DFT results

Within r2SCAN+rVV10, cation–anion codoped Pca2₁ Hf0.5Zr0.5O2 (La on 6.25% of cation sites, Cl on 3.12% of anion sites) (unstressed, disorder represented by a single Hf15Zr15La2O62Cl2 quasirandom cell) is found to have a mean Born effective charge of La of 4.31 e, a mean Born effective charge of Hf of 5.23 e, a mean Born effective charge of Zr of 5.28 e, a mean Born effective charge of O of -2.65 e and a mean Born effective charge of Cl of -1.17 e.